rhombohedral CrBr3, two-dimensional (2D) nanosheet, 1L; LDA; ionization potential 6.31 eV
GaAl2P2As in P3m1, no. 156, (11-20) surface plane, 3.9 Å thick film; PBEsol; electron affinity (EA) 3.82 eV
hafnium zirconium carbide (HfZrC2) in R-3m, no. 166, (11-20) surface plane, 6.6 Å thick film; PBEsol; calculated energy gap 0.00 eV
HgZnSeTe in P3m1, no. 156; r²SCAN; lattice parameter a 4.339 Å; lattice parameter c 7.116 Å; mass density 6.763 g/cm³; mean NN distance 2.562 Å; minimum atomic pair distance r_min 2.451 Å
Si2CGe in Pmm2, no. 25; r²SCAN; density of states within about 0.4 eV of the Fermi energy 0.151 states/eV per atom
Al4Te2SeS in P3m1, no. 156, Ge dopant on an Al site (site 2 of 4), substitution level 1/16; PBE+D3(BJ) (remark: doubtful); total spin magnetic moment of the cell 0.333 μ_B; maximum spin magnetic moment on a single atom 0.055 μ_B
RbLuOS in R3m, (11-20) surface, 5.5 Å film; PBE+D3(BJ); ionization potential 4.21 eV
cesium rubidium oxide (Cs3Rb5O4) in Cm, no. 8; SevenNet-l3i5+D3(BJ) (machine-learned potential); incompressibility 12 GPa
LiH in Fm-3m, (001) surface, 22.1 Å film; PBE0@PBE; ionization potential 5.07 eV
potassium sodium selenide (KNaSe) in F-43m, no. 216, As dopant on a Se site, substitution level 1/8; HSEsol; calculated largest gap near E_F 1.515 eV; calculated energy gap between occupied and unoccupied states 0.000 eV; total spin magnetic moment of the cell 1 μ_B; maximum spin magnetic moment on a single atom 0.600 μ_B
Pt3S2Se4 in P-3m1, no. 164; PBE+D3(BJ); density of states within about 0.4 eV of the Fermi energy 0.221 states/eV per atom
scandium indium nitride (Sc4InN5) in I4/m, no. 87, (100) surface plane, 7.2 Å thick film; PBE; mean NN distance 2.119 Å; separation of the film's two opposite outermost atomic planes 6.933 Å; minimum atomic pair distance r_min 2.028 Å